With r2SCAN+rVV10, we obtain for orthorhombic C₄H₂₄B₂MgN₄ in P2₁2₁2 a volume of 7.5 Å³ per atom.
With r²SCAN, we obtain for trigonal Lu₂O₂S in P-3m1 a mean Bader basin volume (Lu) of 12.4 Å³, a mean Bader basin volume (O) of 13.4 Å³ and a mean Bader basin volume (S) of 25.2 Å³.